Computed values

With ωB97M-V//r2SCAN+rVV10, we obtain for C₂H₄-adsorbed α-cristobalite SiO₂ (101) surface, 4.9 single silanol groups/nm² (molecular adsorption, coverage 0.61 nm⁻²) (remark: the same calculation in r2SCAN+rVV10 missed its lab check) an electronic adsorption energy ΔE_ads, exothermic negative of -0.34 eV.